compound	space group	functional	mean distance d_avg of the 6 nearest atoms from the Mg site [Å]
MgSe2O5	C2/c	DFT-PBEsol	2.096
Cd3MgSn2O8	Pm	DFT-PBEsol	2.199